Calculated properties

## C₁₀H₁₀HgI₂N₄ (P-1)
r2SCAN+rVV10 results
mean Hg Bader volume: 24.6 Å³
mean C Bader volume: 10.4 Å³
mean N Bader volume: 12.5 Å³
mean H Bader volume: 6.5 Å³
mean I Bader volume: 50.2 Å³

## Hf₂Se₃ (C2/c)
DFT (r2SCAN) results
mean Hf Bader volume: 13.9 Å³
mean Se Bader volume: 28.0 Å³

## Y₈InAl₂ (Immm)
DFT (r2SCAN) results
mean Y Bader volume: 23.3 Å³
mean In Bader volume: 44.5 Å³
mean Al Bader volume: 41.8 Å³

## HfZrCo2 (Cmcm)
DFT (r2SCAN) results
mean Hf Bader volume: 14.4 Å³
mean Zr Bader volume: 14.1 Å³
mean Co Bader volume: 18.2 Å³

## ScSi₃ (Cmcm)
DFT (r2SCAN) results
mean Sc Bader volume: 10.7 Å³
mean Si Bader volume: 18.7 Å³

## Rb₃AgBe₂F₈ (P-3m1)
DFT (r2SCAN) results
mean Rb Bader volume: 24.8 Å³
mean Ag Bader volume: 18.2 Å³
mean Be Bader volume: 1.3 Å³
mean F Bader volume: 15.7 Å³

## hexagonal close-packed Tc
DFT (r2SCAN) results
mean Tc Bader volume: 14.2 Å³

## Cs₂CaI₃Br (Immm)
r2SCAN+rVV10 results
mean Cs Bader volume: 42.1 Å³
mean Ca Bader volume: 13.7 Å³
mean I Bader volume: 57.7 Å³
mean Br Bader volume: 41.4 Å³

## BaSn3 (P63/mmc)
DFT (r2SCAN) results
mean Ba Bader volume: 29.2 Å³
mean Sn Bader volume: 33.4 Å³

## Zr₂Ta₃Ga₄ (P2₁/c)
DFT (r2SCAN) results
mean Zr Bader volume: 15.5 Å³
mean Ta Bader volume: 17.4 Å³
mean Ga Bader volume: 18.9 Å³

## IrGeAs (P2₁/c)
DFT (r2SCAN) results
mean Ir Bader volume: 18.6 Å³
mean Ge Bader volume: 14.9 Å³
mean As Bader volume: 17.6 Å³

## Ti₄RuRh₃ (P4/mmm)
DFT (r2SCAN) results
mean Ti Bader volume: 9.4 Å³
mean Ru Bader volume: 20.0 Å³
mean Rh Bader volume: 19.8 Å³

## KNa3Cl4 (Cmmm)
r2SCAN+rVV10 results
mean K Bader volume: 19.2 Å³
mean Na Bader volume: 9.5 Å³
mean Cl Bader volume: 35.8 Å³

## NbV3Ru6 (P21/m)
DFT (r2SCAN) results
mean Nb Bader volume: 13.3 Å³
mean V Bader volume: 8.9 Å³
mean Ru Bader volume: 16.6 Å³

## La₃Cu₇Si₄ (C2/m)
DFT (r2SCAN) results
mean La Bader volume: 20.3 Å³
mean Cu Bader volume: 15.1 Å³
mean Si Bader volume: 19.0 Å³

## MgPd₅Al (P4/mmm)
DFT (r2SCAN) results
mean Mg Bader volume: 5.5 Å³
mean Pd Bader volume: 19.8 Å³
mean Al Bader volume: 5.5 Å³

## Hg₃(AsO₄)₂ (P2₁/c)
DFT (r2SCAN) results
mean Hg Bader volume: 19.8 Å³
mean As Bader volume: 7.9 Å³
mean O Bader volume: 14.7 Å³

## Mg₄Ag₂Au (R-3m)
DFT (r2SCAN) results
mean Mg Bader volume: 7.3 Å³
mean Ag Bader volume: 37.6 Å³
mean Au Bader volume: 32.9 Å³

## Nb₂Co₃Pt₂ (C2/m)
DFT (r2SCAN) results
mean Nb Bader volume: 12.4 Å³
mean Co Bader volume: 12.0 Å³
mean Pt Bader volume: 18.3 Å³

## C₆H₉N₃O₂ (P2₁)
r2SCAN+rVV10 results
mean C Bader volume: 7.9 Å³
mean H Bader volume: 4.6 Å³
mean O Bader volume: 17.4 Å³
mean N Bader volume: 14.5 Å³

## Sr₅Ni₂Sb (I4/mcm)
DFT (r2SCAN) results
mean Sr Bader volume: 24.9 Å³
mean Ni Bader volume: 37.5 Å³
mean Sb Bader volume: 59.5 Å³

## Ba₃AsBr₂ (Immm)
r2SCAN+rVV10 results
mean Ba Bader volume: 30.4 Å³
mean As Bader volume: 47.6 Å³
mean Br Bader volume: 39.9 Å³

## Fr₂KScBr₆ (Fm-3m)
r2SCAN+rVV10 results
mean Fr Bader volume: 46.4 Å³
mean K Bader volume: 19.3 Å³
mean Sc Bader volume: 10.2 Å³
mean Br Bader volume: 41.3 Å³

## C₄H₅ErN₂O₇S (P2₁/c)
r2SCAN+rVV10 results
mean Er Bader volume: 12.2 Å³
mean C Bader volume: 7.7 Å³
mean O Bader volume: 15.4 Å³
mean N Bader volume: 13.5 Å³
mean H Bader volume: 3.4 Å³
mean S Bader volume: 3.5 Å³